Computed values

2H-MoS₂, Ta_{Mo}–N_{S} center, 2H polytype, at the measured lattice, charge -1, Cs symmetry, local vibrational mode: the 2nd highest of 3
functional: RPBE
harmonic wavenumber: 574 cm-1

Al (Fm3̄m), defect pair of silicon and off-center fluorine, each replacing one aluminum atom,, 108-site supercell, pair separation 3.27 Å, lattice-site separation 3.99 Å, 2 common host neighbors, F coordinated by 3 Al
functional: PBEsol on rescaled r2SCAN geometries
remark: the same calculation in r2SCAN missed its lab check on indium's pairs in Cu and Ag; may include binding to the vacancy beside F
binding energy (positive if they attract): 0.001 eV

the reactant complex of the gas-phase ligand exchange SiH(N(CH3)2)3 + AlCl3 → SiHCl(N(CH3)2)2 + Al(N(CH3)2)Cl2, singlet
functional: ωB97M-V//ωB97X-D3(BJ)
remark: not checked against measurements
enthalpy at 298 K relative to the separated reactants: -155.1 kJ/mol

gaseous Mn(SiH3)(CO)5, name: pentacarbonyl(silyl)manganese
functional: G0W0@ωB97X-D3(BJ)//ωB97X-D3(BJ)
remark: not checked against measurements
binding energy of occupied level 7 (counted from the highest, with levels of like energy grouped): 15.2 eV
binding energy of occupied level 8 (counted from the highest, with levels of like energy grouped): 16.0 eV
binding energy of occupied level 9 (counted from the highest, with levels of like energy grouped): 16.1 eV
binding energy of occupied level 10 (counted from the highest, with levels of like energy grouped): 16.5 eV
binding energy of occupied level 11 (counted from the highest, with levels of like energy grouped): 17.1 eV
binding energy of occupied level 12 (counted from the highest, with levels of like energy grouped): 17.9 eV

amorphous gallium-zinc oxide (1:1 Ga:Zn), O atom (bonded to 1 Ga and 2 Zn; 3.82 Å from the defect) at an O vacancy (charge +2; the missing O was bonded to 2 Ga and 1 Zn; nearest metals Ga at 2.0 Å, Ga at 2.1 Å, Zn at 2.5 Å, Ga at 3.3 Å and Ga at 3.4 Å)
functional: LAK on r2SCAN geometries
remark: such values missed their lab check; a learned potential made the glass
quadrupole coupling C_Q of ¹⁷O: 4.53 MHz

subsurface interstitial Cl under the Al-terminated NiAl(100) surface, 1.5 Cl atoms/nm², most stable site 2.15 to 4.3 Å deep
functional: rev-vdW-DF2
remark: a host atom moved far off its site; metastable, as a structure with a displaced host atom lies over 1 eV lower
vibrational frequency of Cl in the fixed host (lowest of three modes): 171 cm⁻¹
vibrational frequency of Cl in the fixed host (middle of three modes): 261 cm⁻¹
vibrational frequency of Cl in the fixed host (highest of three modes): 315 cm⁻¹

molybdenum on the aluminum site near the interface of a-Al₂O₃ on a-InGa₃Zn₂O₈, 0.0 Å from interface 1 in a-InGa₃Zn₂O₈, coordinated by 5 O
functional: r2SCAN
remark: one site in one model
effective correlation energy U (charge +2): 1.08 eV

cubic Y₂O₃ (Ia3̄), Cl_{O}, charge -1, spin 1, about C1 symmetry, nucleus: Y with 6 O at 2.23 to 2.38 Å, 3.47 Å from the atom with the most spin
functional: r2SCAN on HSE06 geometries
remark: hardly checked against measurements for such a metal; the orbital term is left out, and may be large; the isotropic part lacks core polarization
isotropic ⁸⁹Y hyperfine coupling a: -7.25 MHz
axial ⁸⁹Y hyperfine coupling b (A∥ = a + 2b): -1.33 MHz